Calculated properties

PbCdBr2I2 [C2/m, monoclinic], V_Pb[0], 36 atoms per supercell; r²SCAN+D3(BJ) (remark: doubtful: the moment doesn't fit the electron count, so bands are partly filled on this k-mesh); total magnetization of the cell: 1.761 Bohr magnetons; largest atomic spin magnetic moment: 0.105 Bohr magnetons
A15 Nb3Pt [Pm-3n], Cr substituting for Nb, 1 in 24; r²SCAN; mean density of states in a window of roughly ±0.4 eV centred on EF: 0.981 states/eV per atom; electron spin polarization in an energy window around EF: 3.87 %; total magnetization of the cell: 3.393 Bohr magnetons; largest atomic spin magnetic moment: 2.931 Bohr magnetons
CoPt2 (110) surface [I4/mmm, tetragonal], d_slab = 3.8 Å; r²SCAN; surface formation energy: 2.24 J m-2
CrP4 (chromium tetraphosphide) [C2/c, monoclinic]; PBEsol+DMFT; largest local d moment surviving at long times in the paramagnet: 0.181 Bohr magnetons; largest instantaneous d-shell moment m_inst: 1.832 Bohr magnetons; mass enhancement m*/m: 1.230
Ti2FePt [P4/mmm, tetragonal], Sc_Ti, site fraction 1/16; r²SCAN+SOC; mean density of states in a window of roughly ±0.4 eV centred on EF: 0.812 states/eV per atom
Mn3Ga4 [R-3m, rhombohedral], V_Ga[0] (11-fold site), supercell of 28 atoms, under gallium-rich conditions; HSE (remark: doubtful: it includes the strain energy of another functional's geometry); ΔEf: 0.61 eV
Ba2IrCuS4O2 [C2/m, monoclinic]; r²SCAN (remark: doubtful); mean density of states in a window of roughly ±0.4 eV centred on EF: 0.637 states/eV per atom
PbCd3Se2Te2 [Cm, monoclinic], Bi_Te (next to 4 Cd), site fraction 1/8; GGA-PBEsol; theoretical max. energy gap near EF: 0.602 eV; theoretical energy gap between occupied and unoccupied states: 0.000 eV
RuOsTe4 [P2/m, monoclinic]; LDA; theoretical max. energy gap near EF: 0.278 eV; theoretical energy gap between occupied and unoccupied states: 0.278 eV
Ti3In [Pmmn], (001) surface, 10.5 Å film; r²SCAN; mean NN distance: 2.821 angstrom; separation of the film's two opposite outermost atomic planes: 8.928 angstrom; minimum distance between any two atoms: 2.783 angstrom
K2Te5 [C2/m, monoclinic], V_K[0], supercell of 28 atoms, under potassium-rich conditions; GGA-PBEsol; ΔEf: 2.34 eV
Sr2OsH6 (110) surface [Fm-3m, cubic], d_slab = 10.7 Å; TASK; electron affinity: 0.37 eV
Fe3Ga2 (10-11) surface [R-3m, rhombohedral], d_slab = 13.5 Å; HSE12; mean density of states in a window of roughly ±0.2 eV centred on EF: 0.215 states/eV per atom; electron spin polarization in an energy window around EF: 1.73 %; largest atomic spin magnetic moment: 3.252 Bohr magnetons
Zn2PBr [I-42d, tetragonal]; PBEsol+D3(BJ); formation energy from the elements: -0.44 eV/atom
HfZrAg (100) surface [I4mm, tetragonal], d_slab = 6.4 Å; r²SCAN+D3(BJ)-ATM+SOC; mean density of states in a window of roughly ±0.2 eV centred on EF: 1.129 states/eV per atom
TaCo2 [Fd-3m, cubic], Hf_Ta, site fraction 1/8; HSE (remark: doubtful: the cells may be in different spin or electronic states, so their differences needn't come from the stated change); mean density of states in a window of roughly ±0.4 eV centred on EF: 0.694 states/eV per atom; electron spin polarization in an energy window around EF: -0.21 %; total magnetization of the cell: 28.5 Bohr magnetons; largest atomic spin magnetic moment: 1.959 Bohr magnetons
Ti2CN [P-1], O substituting for C (site 1 of 2), 1 in 6; r²SCAN; substitutional energy: -3.53 eV
CoCuSn2 (11-20) surface [P-6m2, hexagonal], d_slab = 8.0 Å; r²SCAN; net magnetic moment μ: 0.37 Bohr magnetons per atom
SnPt2STe3Se2 [Cm, monoclinic]; optB88-vdW (remark: doubtful: it includes the strain energy of another functional's geometry); formation energy from the elements: -0.25 eV/atom
CaZrO3 (calcium zirconate) [R3c, rhombohedral], (11-20) facet, d_slab = 5.6 Å; r²SCAN; mean NN distance: 2.061 angstrom; separation of the film's two opposite outermost atomic planes: 4.640 angstrom; minimum distance between any two atoms: 1.945 angstrom
YPtPdIn [F-43m, cubic]; r²SCAN; lattice parameter along the a axis: 6.752 angstrom; theoretical density: 10.90 g/cm3; mean NN distance: 2.924 angstrom; minimum distance between any two atoms: 2.924 angstrom
1T-tantalum carbosulfide [P-3m1, trigonal], freestanding sheet, 2 layers thick; TM; vacuum work function: 5.37 eV
Mg5LaAg4 [P4/mmm, tetragonal], V_Ag[0] (site 1 of 2), vs. pure elements, 40 atoms/cell; SevenNet-l3i5 (machine-learned potential) (remark: doubtful: it relaxed to a cell whose proportions differ from the given one's by over 8%); ΔEf: 0.81 eV
Ta4Se3S3 [Pm, monoclinic]; GGA-PBEsol; V/N: 18.3 Å³ per atom